| Compound | Symmetry | Functional | Result | expt. |
|---|---|---|---|---|
| CuTa₃O₈ | Ibam | r2SCAN | crystal density 9.12 g cm⁻³; energy relative to competing phases 29 meV per atom; crystal binding energy relative to isolated atoms 6.95 eV atom⁻¹ | - |
| Ba2YVO6 | Fm-3m | r2SCAN | crystal density 6.03 g cm⁻³; energy relative to competing phases 99 meV per atom; crystal binding energy relative to isolated atoms 6.19 eV atom⁻¹ | - |
| Cs₆PtBi₂ | R3̄m | r2SCAN | crystal density 5.45 g cm⁻³; energy relative to competing phases 84 meV per atom; crystal binding energy relative to isolated atoms 1.97 eV atom⁻¹; Fermi-level density of states 0.17 per eV per atom | - |
| KBa₃Ti₂Ta₂O₁₂ | P4̄m2 | r2SCAN | crystal density 7.02 g cm⁻³; energy relative to competing phases 3 meV per atom; crystal binding energy relative to isolated atoms 6.57 eV atom⁻¹; Fermi-level density of states 0.21 per eV per atom | - |
| α-PbF₂ | - | r²SCAN+rVV10 | crystal density 8.72 g cm⁻³; energy relative to competing phases -187 meV per atom; crystal binding energy relative to isolated atoms 4.22 eV atom⁻¹ | density = 8.24 g/cm³ (α, orthorhombic), cohesive energy = 244.2 kcal/mol, or 3.53 eV per atom (PbCl2 type) |
| Cu2ZnGeTeS3 | Cm | r2SCAN | crystal density 4.96 g cm⁻³; energy relative to competing phases 52 meV per atom; crystal binding energy relative to isolated atoms 3.47 eV atom⁻¹ | - |
| Bi₂Ti₂O₇ | P4₁2₁2 | r²SCAN+rVV10 | crystal density 7.42 g cm⁻³; energy relative to competing phases 35 meV per atom; crystal binding energy relative to isolated atoms 5.63 eV atom⁻¹ | - |
| Sc₈O₇N | Fm3̄m | r2SCAN | crystal density 4.57 g cm⁻³; energy relative to competing phases 59 meV per atom; crystal binding energy relative to isolated atoms 6.60 eV atom⁻¹; Fermi-level density of states 0.35 per eV per atom | - |
| ordered Zr₀.₇₅Ti₀.₂₅N | I4/mmm | r2SCAN | crystal density 6.81 g cm⁻³; energy relative to competing phases 60 meV per atom; crystal binding energy relative to isolated atoms 7.00 eV atom⁻¹; Fermi-level density of states 0.38 per eV per atom | - |
| Lu5Sn3O | I4/mcm | r²SCAN+rVV10 | crystal density 9.81 g cm⁻³; crystal binding energy relative to isolated atoms 5.38 eV atom⁻¹; Fermi-level density of states 0.394 per eV per atom | - |
| LiMgSb | P4/nmm | r²SCAN+rVV10 | crystal density 3.52 g cm⁻³; energy relative to competing phases 92 meV per atom; crystal binding energy relative to isolated atoms 2.67 eV atom⁻¹ | - |
| GeSi2N4 | Cc | r2SCAN | crystal density 3.96 g cm⁻³; energy relative to competing phases 7 meV per atom; crystal binding energy relative to isolated atoms 5.51 eV atom⁻¹ | - |